Simulation summary

Task: estimate the HISS result for interstitial oxygen near the interfaces of SiO2 on the polar basal faces of 4H-SiC (0.6 Å into the amorphous SiO2 from interface 2, the C face, (000-1), of 4H-SiC against SiO2, bonded to 1 C + 2 Si at charge +2, bonded to 2 Si at charge -2) (remark: one site in one model; shallow levels aren't counted).
Answer: lowest-formation-energy charge state with the Fermi level at the valence band edge of 4H-SiC 0.00 e and most stable charge state when EF lies at the CBM of 4H-SiC -2 e